DFT results

When BeHg3SeTe3 (Amm2) (at 3 GPa) is calculated with PBEsol, the volume per atom is 28.1 Å3/atom. When Rb2MgCl2Br2 (I4/mmm) is calculated with optPBE-vdW, the volume per atom is 31.2 Å3/atom. We ran r2SCAN on CaPb2Te3 (Immm) and found that its volume per atom is 34.3 Å3/atom. We ran r2SCAN on Cs3SO4H (P-43m) ([111] axis strained uniaxially by +1%) and found that its volume per atom is 23.8 Å3/atom.